When CaCdZn6S8 [P-42m] is calculated with DFT (r2SCAN), the harmonic average of the effective mass of holes over crystal directions is 0.561 m_0.

When cubic CdCo<sub>4</sub>MgO<sub>8</sub> [F-43m, cubic] (under biaxial strain of +1.5% in the (110) plane) is calculated with DFT-PBE, the density is 5.696 g cm⁻³, the average nearest-neighbor distance is 1.957 Å, the shortest center-to-vertex distance in the Mg coordination polyhedron is 2.019 Å, the longest center-to-vertex distance in the Mg coordination polyhedron is 2.043 Å and the strain along the (110) plane normal is -1.409 %.

When cubic Cd<sub>3</sub>P<sub>2</sub> [Ia-3, cubic] is calculated with RPBE (remark: doubtful: it includes the strain energy of another functional's geometry), the formation energy from the elements is -0.1 eV per atom. Measurements on Cd3P2 (P42/nmc) find a formation enthalpy of -27.4 kcal/mol (298 K).

When tetragonal C<sub>2</sub>HfNb [P4/mmm, tetragonal] is calculated with PET-MAD-S 1.6 (machine-learned potential) (remark: without LO-TO splitting), the highest-frequency Γ mode without LO–TO splitting is 615 cm⁻¹.

When cubic Al<sub>3</sub>BN<sub>4</sub> [P-43m, cubic] is calculated with PBE0, the computed E<sub>gap</sub> is 5.3 eV.

We ran PET-OMat-S (machine-learned potential) on a sheet of SSeSn (uniaxially strained in-plane by +2.25%, normal to a shortest lattice vector, remaining dimensions unchanged) and found that its strain energy per atom is 3.778 meV atom⁻¹ and its 2D uniaxial stress σ (positive in tension) is 1.270 N/m.

We ran DFT-PBEsol on a sheet of ordered Zn<sub>0.5</sub>Hg<sub>0.5</sub>Br<sub>2</sub> (+2.4% in-plane biaxial strain) and found that its E<sub>vac</sub> − E<sub>VBM</sub> is 6.9 eV.

When monoclinic N<sub>6</sub>NbTa<sub>5</sub> [Cm, monoclinic] (-3% uniaxial strain parallel to [010]) is calculated with DFT-PBE, the longest center-to-vertex distance in the N coordination polyhedron is 2.168 Å and the mean lateral strain ε<sub>lat</sub> is 0.699 %.

We ran DFT (LDA) on trigonal Be<sub>2</sub>MgP<sub>2</sub> [P-3m1, trigonal] (-0.8% uniaxial strain parallel to [11-20]) and found that its computed E<sub>gap</sub> is 0.4 eV.

We ran LAK on orthorhombic Bi<sub>2</sub>FeO<sub>6</sub>Ti [Amm2, orthorhombic] (under biaxial strain of -4.5% in the (001) plane) and found that its magnetization M is 0.4 μB/atom.

When Ru2PtNi [P3m1] is calculated with DFT-PBE, the electronic DOS in a window of about ±0.2 eV centered on the Fermi energy is 1.339 states/eV per atom, the Fermi velocity averaged over the Fermi surface is 3.153 10⁵ m/s, the polarization-averaged intraband plasma energy is 6.067 eV, the intraband plasma energy for polarisation parallel to the basal plane is 6.398 eV, the directionally averaged resistivity–mean free path product is 6.049 10⁻¹⁶ Ω m² and the in-plane ρλ product is 5.591 10⁻¹⁶ Ω m².

When orthorhombic AsCaIMg [Pmm2, orthorhombic] is calculated with SevenNet-0 (machine-learned potential), the cell volume per atom is 36 Å³/atom.